Computed values

La₆Pd₂N [P2₁/c] | DFT (r2SCAN) | E_f: -0.7 eV per atom
Li₂MgSnBr₆ [R3] | r²SCAN+rVV10 | E_f: -1.4 eV per atom
Sc₃Mo [Pnma] | DFT (r2SCAN) | E_f: 0.1 eV per atom
AgCuFeO₄ [C2/m] | r²SCAN+U | E_f: -0.8 eV per atom
ScSe₃ [Cmcm] | r²SCAN+rVV10 | E_f: -1.2 eV per atom
KGdMnTe₃ [Cmcm] | r²SCAN+rVV10 | E_f: -1.3 eV per atom
HfGeBr₆ [C2/m] | r²SCAN+rVV10 | E_f: -1.2 eV per atom
SrCa₈Mg₄ [I4/mmm] | DFT (r2SCAN) | E_f: 0.0 eV per atom
SrCa₅Mg₂ [Immm] | DFT (r2SCAN) | E_f: 0.0 eV per atom
Ag₃Ni₃PdO₈ [C2/m] | r²SCAN+U | E_f: -0.7 eV per atom
Ba₃PtAu [Cmmm] | DFT (r2SCAN) | E_f: -0.7 eV per atom
Hg₄SiSe₆ [Cc] | r²SCAN+rVV10 | E_f: -0.3 eV per atom